First-principles data

Se on Si's site at the stacking fault on (110) in MoSi2 (No. 139) (1/4[1-11] translation across the fault plane) was studied in PBEsol on r²SCAN geometries (remark: not checked against measurements), where its ΔE_seg (site adjacent to the fault plane, nearest position, negative = segregation favored) equals 0.483 eV and its segregation energy at the lowest-energy site near the fault (negative = bound) equals 0.067 eV. Within PBEsol on r²SCAN geometries, interstitial C at the coherent twin boundary on (111) in Ir (No. 225) (remark: not checked against measurements) is found to have a segregation energy for the most stable site in the planar fault, with negative values meaning binding of 0.140 eV and a segregation energy at the lowest-energy site near the fault (negative = bound) of 0.037 eV. Within PBEsol on rescaled r²SCAN geometries (VASP), Al on Ge's site at the coherent twin boundary on (111) in Ge (No. 227) (net charge -1 e) (remark: not checked against measurements) is found to have a ΔE_seg (site adjacent to the fault plane, nearest position, negative = segregation favored) of 0.008 eV and a segregation energy at the lowest-energy site near the fault (negative = bound) of -0.003 eV. Pt on Al's site at the top of the slip by [001] on (110) in RuAl (Pm-3m) was studied in PBEsol on r²SCAN geometries (remark: not checked against measurements; the reference site may not be converged; the straight path's top, though a path that relaxes sideways is lower), where its ΔE_seg (site adjacent to the fault plane, nearest position, negative = segregation favored) equals 0.677 eV and its segregation energy at the lowest-energy site near the fault (negative = bound) equals -0.192 eV. Within PBEsol on r²SCAN geometries, S on Ru's site at the I2 stacking fault on (0001) in Ru (No. 194) (remark: not checked against measurements; a lower structure may be missing) is found to have a ΔE_seg (site adjacent to the fault plane, nearest position, negative = segregation favored) of -0.557 eV. Within PBEsol on rescaled r²SCAN geometries (VASP), interstitial He at the I3 (T2) stacking fault on (0001) in Si (No. 194) (net charge 0 e) (remark: not checked against measurements) is found to have a minimum segregation energy over sites in or beside the fault (negative for attraction) of -0.003 eV. Within RPBE on r²SCAN geometries, Si on W's site at the stacking fault on (110) in WSi2 (No. 139) (1/4[1-11] translation across the fault plane) (remark: not checked against measurements; the reference site may not be converged) is found to have a ΔE_seg (site adjacent to the fault plane, nearest position, negative = segregation favored) of -0.602 eV. Within BEEF-vdW on rescaled rev-vdW-DF2 geometries, B in place of one Cu atom 1.2 Å below the Cu(110) surface (B relaxes off the site) (remark: the same calculation in rev-vdW-DF2 missed its lab check on pure metals; a whole plane shifted sideways, so it may depend on the slab's size; reference state: a whole plane shifted sideways, so it may depend on the slab's size) is found to have a segregation energy relative to the equivalent site 3.7 Å below the surface (negative if this site is favored) of -0.36 eV. Within HSE06 on r²SCAN geometries, Y on Ga's site at the I1 stacking fault on (0001) in GaN (No. 186) (net charge 0 e) (remark: not checked against measurements) is found to have a ΔE_seg (site adjacent to the fault plane, nearest position, negative = segregation favored) of -0.001 eV and a segregation energy at the lowest-energy site near the fault (negative = bound) of 0.004 eV. Fe on Hf's site at the I2 stacking fault on (0001) in Hf (No. 194) was studied in PBEsol on r²SCAN geometries (remark: not checked against measurements), where its ΔE_seg (site adjacent to the fault plane, nearest position, negative = segregation favored) equals -0.152 eV. Within HSE06 on r²SCAN geometries, Sc on Si's site at the coherent twin boundary on (111) in SiC (No. 216) (ortho-twin, in the -1 charge state) (remark: not checked against measurements) is found to have a dopant segregation energy at the site closest to the fault plane, taken from the side of the polar fault with the lower dopant energy, negative values meaning segregation is favored of 0.018 eV and a minimum segregation energy over sites near the planar fault, for the side of the polar fault on which the defect has the lower energy, negative if bound to the fault of -0.137 eV. Sb on P's site at the intrinsic stacking fault on (111) in AlP (No. 216) (net charge 0 e) was studied in PBEsol on rescaled r²SCAN geometries (VASP) (remark: not checked against measurements), where its ΔE_seg (site adjacent to the fault plane, nearest position, negative = segregation favored) equals -0.020 eV. Cu on Nb's site at the coherent twin boundary on (112) in Nb (No. 229) (with an in-plane translation away from the ideal structure) was studied in PBEsol on r²SCAN geometries (remark: not checked against measurements; the reference site may not be converged), where its ΔE_seg (site adjacent to the fault plane, nearest position, negative = segregation favored) equals -0.089 eV. Se on Au's site at the intrinsic stacking fault on (111) in Au (No. 225) was studied in PBEsol on r²SCAN geometries (remark: not checked against measurements; a lower structure may be missing), where its ΔE_seg (site adjacent to the fault plane, nearest position, negative = segregation favored) equals -0.092 eV. Within rev-vdW-DF2, one Sb atom filling a single Ir vacancy 0.8 Å beneath the Si-terminated (011) facet of IrSi (antimony atom shifts off its nominal site on relaxing, crystal axes b < a < c) (remark: this method missed its lab check on pure metals; metastable, as the impurity lies lower away from the site; reference state: a whole plane shifted sideways, so it may depend on the slab's size; reference state: metastable, as a structure with a displaced host atom lies lower) is found to have a segregation energy relative to the equivalent site 3.5 Å below the surface (negative if this site is favored) of -2.20 eV. a substitutional Cu impurity at a lattice site 2.5 Å beneath the (111) surface of Mo was studied in r²SCAN+rVV10 on rescaled rev-vdW-DF2 geometries (remark: the same calculation in rev-vdW-DF2 missed its lab check on pure metals; reference state: run without spin, though it may be magnetic), where its segregation energy relative to the equivalent site 5.2 Å below the surface (negative if this site is favored) equals -0.03 eV. Sc on W's site at the top of the slip by 1/2[1-11] on (110) in W (No. 229) was studied in r2SCAN (remark: not checked against measurements), where its ΔE_seg (site adjacent to the fault plane, nearest position, negative = segregation favored) equals -0.320 eV and its change in fault energy per 1% of sites, estimated for a dilute random solid solution equals -6.6 mJ/m². Y on Al's site at the inversion domain boundary of the type IDB* on (10-10) in AlN (No. 186) (net charge 0 e) was studied in PBEsol on r²SCAN geometries (remark: not checked against measurements), where its ΔE_seg (site adjacent to the fault plane, nearest position, negative = segregation favored) equals -0.075 eV. Sc on Ga's site at the coherent twin boundary on (111) in GaSb (No. 216) (ortho-twin, in the 0 charge state) was studied in PBEsol on r²SCAN geometries (remark: not checked against measurements), where its ΔE_seg (site adjacent to the fault plane, nearest position, negative = segregation favored) equals -0.068 eV. Within r2SCAN, Al on C's site at the coherent twin boundary on (111) in C (No. 227) (net charge -1 e) (remark: not checked against measurements) is found to have a ΔE_seg (site adjacent to the fault plane, nearest position, negative = segregation favored) of -0.260 eV and a segregation energy at the lowest-energy site near the fault (negative = bound) of -0.337 eV. a single As-for-Ni substitution (site depth 0.7 Å) in Ni-terminated δ-Ni2Si(100) (arsenic atom shifts off its nominal site on relaxing, crystal axes b < a < c) was studied in r²SCAN+rVV10 on rescaled rev-vdW-DF2 geometries (remark: the same calculation in rev-vdW-DF2 missed its lab check on pure metals; reference state: a host atom moved far off its site), where its segregation energy relative to the equivalent site 3.8 Å below the surface (negative if this site is favored) equals -1.80 eV. Within PBEsol on r²SCAN geometries, Al on B's site at the coherent twin boundary on (111) in BN (No. 216) (ortho-twin, in the 0 charge state) (remark: not checked against measurements) is found to have a ΔE_seg (site adjacent to the fault plane, nearest position, negative = segregation favored) of -0.107 eV and a segregation energy at the lowest-energy site near the fault (negative = bound) of -0.202 eV. Within RPBE on r²SCAN geometries, Mg on Ta's site at the stacking fault on (0001) in TaSi2 (No. 180) (1/6[2-1-10] translation across the fault plane) (remark: not checked against measurements) is found to have a ΔE_seg (site adjacent to the fault plane, nearest position, negative = segregation favored) of 0.230 eV and a segregation energy at the lowest-energy site near the fault (negative = bound) of 0.075 eV. Within r2SCAN, Sc on Ni's site at the antiphase boundary on (112) in NiAl (No. 221) (1/2[11-1] translation across the fault plane) (remark: not checked against measurements; the reference site may not be converged; may be too low, as whole planes slid) is found to have a ΔE_seg (site adjacent to the fault plane, nearest position, negative = segregation favored) of -1.293 eV.